DFT results

LDA predicts that Ge2Sc2Te5 (space group Cm) (remark: doubtful) has a conduction-band effective mass of 0.69 m_0.
rSCAN gives ilmenite-type magnesium metagermanate (space group R3̄) (at 2.5 GPa) a conduction-band effective mass of 0.36 m_0.
PBE predicts that Ba₂YCu₅S₆ (space group C2/m) (+1.5% biaxial strain in the (100) plane, other dimensions held) has a conduction-band effective mass of 0.59 m_0.
PBE gives Mg₃ZnS₃Se (space group Pmm2) (-2% biaxial strain in the (001) plane) a conduction-band effective mass of 0.23 m_0.